Formula & Method & Stretched N-C bond length in the TS geometry (bond breaking) [Å] & abs(ν$_{imag}$) at the TS, rigid slab [cm-1] & net Bader charge of the adsorbate at the transition state [e] & Zero-point energy correction to the forward activation energy [eV] \\
\hline
elementary step CH$_3$NC(CH$_3$)(O)NCH$_2$* + * → CH$_3$NC(CH$_3$)O* + CH$_2$N* on Co(0001) & rev-vdW-DF2 & 1.80 & 430 & -1.25 & -0.03 \\